[DFT (PBEsol)] A-type Y2O3, [11-20], [0001] shear strain component = +1.5%: lowest optical phonon at the zone centre (negative if imaginary) = 139.7 cm⁻¹, mean electronic relative permittivity = 4.503 [observed: unstrained Y2O3 (Ia-3): electronic permittivity = 3.72 (square of refractive index)]
[PET-MAD-S 1.6 (machine-learned potential)] SrMgCl4 (space group R-3m): lowest optical phonon at the zone centre (negative if imaginary) = -135.7 cm⁻¹